Computed values

Compound	Case	Method	Remark	Desorption energy (E_des) of the etch product [eV]
pristine monoclinic ZrO2(-111)	reaction Zr(OiPr)4* + 4 H* (on O) → Zr vacancy holding 4 H + Zr(OiPr)4(g) at a top Zr atom (originally bonded to 6 O), lateral cell area of 1.33 nm²	HSE06-D3(BJ)//r2SCAN+rVV10	not checked against measurements; a state may be metastable; the last uptake includes an O atom's return to its site	4.53
(10-10) surface of LaCl3	reaction La(en)* + 3 Cl* → La vacancy + LaCl3(en)(g) (en = ethylenediamine) at a top La atom (originally bonded to 8 Cl), lateral cell area of 1.96 nm²	RPBE//r2SCAN+rVV10	not checked against measurements	1.65
GaF3(01-12) + 1 GaF3 unit	reaction Ga(C2H5)* + 2 F* → GaF2(C2H5)(g) at the added Ga atom (originally bonded to 6 F), lateral cell area of 2.01 nm²	RPBE//r2SCAN+rVV10	not checked against measurements	1.04